formula, system, method, remark, stable charge with the Fermi level at the VBM of amorphous Si3N4 [e], stable charge with the Fermi level at the CBM of amorphous Si3N4 [e]
near-interfacial Si_i defect in a SiO2/Si3N4 stack, "2.3 Å into amorphous Si3N4 from interface 1, bonded to 2 N at charge +2 and to 1 N + 3 Si at charge -2", DFT-HSE06, one site in one model; shallow levels aren't counted; includes a wider rearrangement of the stack; its rebonding leaves an atom further out short of a bond; the defect moves or rebonds away from this site, 2, -2